HSEsol predicts that the (11-20) surface of HfTe in P-6m2 (7.4 Å film) has an electron affinity χ of 3.60 eV. TASK gives the ordered Cd$_{0.5}$Hg$_{0.5}$S (110) surface in I$\bar{4}$2d, tetragonal (thickness t = 4.1 Å) an electron affinity χ of 3.33 eV. r2SCAN+rVV10 predicts that Sn on the Ga site in a sheet of InGaSTe (site fraction 1/9) (remark: doubtful) has a WF of 5.64 eV. PET-MAD-S 1.6 (machine-learned potential) gives neutral Pd on the Cu site in PdCuSn$_4$ in Fmmm, orthorhombic (pure-element reservoirs, 24-atom supercell) a defect formation energy of -1.26 eV. hybrid DFT (HSE06) gives Pb$_4$CdS$_3$Se$_2$ in I4mm, tetragonal a calculated direct gap E$_g$,dir of 1.090 eV. DFT (r2SCAN) gives SrPtAs in I41md a volume of 23.2 Å³ per atom. DFT-PBEsol gives Pd$_5$Au$_2$Al in I4/mmm, tetragonal a DOS within ~0.4 eV of E$_F$ of 0.662 states/eV per atom. mTASK predicts that a neutral Sc vacancy (13-fold site) in Sc$_4$Ir$_2$Pt in R$\bar{3}$m, rhombohedral (28-site supercell) has a DOS within ~0.4 eV of E$_F$ of 0.484 states/eV per atom.